Simulation summary

MnBe₄P (#216)
functional: HSE06
calculated bandgap: 0.0 eV

Rb₄N₅(N₃)I₂ (#25)
functional: r²SCAN+rVV10
E_f: -0.5 eV/atom

Ta₄W₃C₄ (#139)
functional: PBE
average volume per atom: 13 A^3/atom

Li₂GaAlTe₄ (#82)
functional: r²SCAN+rVV10
average volume per atom: 30 A^3/atom